{"compound": "MoNb6Pd", "space_group": "I4/mmm", "method": "HSE06", "remark": "without LO-TO splitting", "highest phonon wavenumber at q = 0 (without LO–TO splitting) [cm-1]": 250}
{"compound": "Cu2HgSnS2TeSe", "space_group": "Cm", "method": "MACE-MPA-0 (machine-learned potential)", "volume per atom [Å3/atom]": 25.0}
{"compound": "Ca2MgPd2", "space_group": "Immm", "method": "r²SCAN", "longest Ca–neighbour distance in the first coordination sphere [Å]": 3.764}
{"compound": "Na2TlSbSe4", "space_group": "I-42m", "method": "LDA", "conduction-band effective mass [m0]": 0.77}